Crystal & Case & Theory & Remark & ¹⁷O quadrupole coupling C_Q (eQV_zz/h) [MHz] \\
\hline
InGaZnO$_4$ quenched into the amorphous state at 3 K ps⁻¹ & O atom (bonded to 2 Ga and 2 Zn; 2.82 Å from the defect) at an O vacancy (charge +2; the missing O was bonded to 1 Ga and 2 Zn; nearest metals Ga at 2.0 Å, Zn at 2.1 Å, Zn at 2.7 Å, Ga at 3.1 Å and Ga at 3.1 Å) & LAK on r2SCAN geometries & such values missed their lab check; a learned potential made the glass; the structure isn't a minimum in HSE06; includes a lasting rearrangement of the glass & -2.51 \\